First-principles data

polar o-phase (Pca21) Hf0.5Zr0.5O2 (011) film with 16 layers of metal ions and vacuum on both sides, c-axis polarization, alternating hafnium and zirconium planes, uncovered surfaces / r2SCAN on r2SCAN+rVV10 geometries (remark: not checked against measurements; unsure, as the film's gap is nearly or fully closed in r2SCAN+rVV10; it may have no barrier to the lower form; only metastable) / vacuum level step across the film (positive-polarization side minus negative-polarization side) -4.38 eV
polar o-phase (Pca21) HfO2 (011) film with 8 layers of metal ions and vacuum on both sides, polar axis ∥ c, H2O adsorbed on both sides (4 per side per 37 Å² cell), the positive side losing 1 H⁺ per cell to the negative side / LDA on r2SCAN+rVV10 geometries (remark: not checked against measurements; some molecules are loosely bound and turn easily; sensitive to the arrangement of H) / vacuum level step across the film (positive-polarization side minus negative-polarization side) 0.70 eV
freestanding (0001)-oriented film of wurtzite GaN (P63mc, 6 cation layers thick), (2×2) surface cell, OH⁻ on the positive face and H⁺ on the negative face, 2 of each added per 35 Å² / LDA on r2SCAN+rVV10 geometries (remark: not checked against measurements; unsure, as the film's gap is nearly or fully closed in r2SCAN+rVV10; sensitive to the arrangement of H) / vacuum level step across the film (positive-polarization side minus negative-polarization side) -2.62 eV